First-principles data

Q: What does DFT-PBEsol give for the (10-10) face of Mg4Rh2Ag3 (space group #164) (15.4 Å thick film)?
A: The workfunction is 4.04 eV.

Task: estimate the hybrid DFT (HSE06) result for a neutral In vacancy defect (site 2 of 2) in AgCuIn4 (space group #69) (24-site supercell, all Δμ = 0 relative to the elemental phases) (remark: doubtful: it includes the strain energy of another functional's geometry).
Answer: energy of formation 0.80 eV

Q: What does hybrid DFT (HSE06) give for the (110) surface of Tl4ZrTe4 (space group C2/m) (4.0 Å film)?
A: The E_surf is 0.32 J/m2.

Q: What does rVV10 give for Te substituting for I in ZrIBr2 (space group Amm2) (1 in 8)?
A: The density of electronic states g(E) within roughly 0.4 eV on either side of the Fermi level is 0.406 states/eV per atom.

Q: What does MS-PBEl give for the (001) surface of HfZr2C3 (space group I4/mmm) (13.9 Å film)?
A: The calculated energy gap is 0.00 eV.

Q: What does DFT-PBEsol give for a sheet of TeSe2?
A: The E_vac − E_VBM is 5.30 eV.

Task: estimate the DFT (r2SCAN) result for a neutral Al-on-Sb antisite (site 3 of 3) in InAl5As3Sb3 (space group P3m1) (36-atom cell) (remark: doubtful: the moment doesn't fit the electron count, so bands are partly filled on this k-mesh).
Answer: calculated gap between the highest occupied and lowest unoccupied levels 0.000 eV

Q: What does rVV10 give for TiSn3S6Te2 (space group P3m1)?
A: The density of electronic states g(E) within roughly 0.4 eV on either side of the Fermi level is 0.331 states/eV per atom.

Q: What does HISS give for BeZn17Te18 (space group #160)?
A: The calculated widest DOS gap near the Fermi level E_F is 2.670 eV and the calculated gap between the highest occupied and lowest unoccupied levels is 2.670 eV.

Task: estimate the HSEsol result for a (101) slab of TaAl6 (around 8 Å thick, {771} surface in the parent cubic setting, substitutional Ga on the outermost Al sites).
Answer: density of electronic states g(E) within roughly 0.2 eV on either side of the Fermi level 0.415 states/eV per atom

Q: What does DFT (LDA) give for the (010) surface of Ti3Ir (space group Immm) (4.4 Å film) (remark: doubtful: it includes the strain energy of another functional's geometry)?
A: The E_surf is 2.45 J/m2.

Task: estimate the DFT (r2SCAN) result for a neutral Cs vacancy defect in Cs2CuAuCl2Br4 (space group #139) (30-atom simulation cell).
Answer: average nearest-neighbor outward relaxation at the defect site 0.008 angstrom and maximum host-atom displacement Δr_max 0.068 angstrom

Task: estimate the r2SCAN+SOC result for the (100) surface of HfCu4Zn4 (space group I4/mmm) (8.4 Å film) (remark: doubtful).
Answer: density of electronic states g(E) within roughly 0.2 eV on either side of the Fermi level 0.305 states/eV per atom

Task: estimate the DD-RSH-CAM result for RbYTlInI6 (space group #146).
Answer: calculated energy gap 4.14 eV

Q: What does WC give for Ag substituting for Cd in MgCdGe2P4 (space group I-4) (1 in 5) (remark: doubtful)?
A: The total spin moment m_s of the cell is 0.000 Bohr magnetons and the maximum local spin moment is 0.000 Bohr magnetons.

Q: What does BEEF-vdW give for SrIrZn2 (space group #160) (remark: doubtful)?
A: The density of electronic states g(E) within roughly 0.4 eV on either side of the Fermi level is 0.455 states/eV per atom.